Computed values

A barium atom occupying a hafnium lattice site complexed with a barium atom occupying a hafnium lattice site (Ba<sub>Hf</sub>–Ba<sub>Hf</sub>) in monoclinic hafnium oxide (space group P2<sub>1</sub>/c, No. 14) (charge -1, spin 1/2, about C1 symmetry, nucleus: Ba with 10 O at 2.32 to 3.31 Å, part of the defect, 2.45 Å from the atom with the most spin) was studied in PBEsol on HSE06 geometries (remark: this charge is never the stable one; the isotropic part lacks core polarization), where its isotropic ¹³⁷Ba hyperfine coupling a equals 51.2 MHz and its axial ¹³⁷Ba hyperfine coupling b (A∥ = a + 2b) equals 26.5 MHz.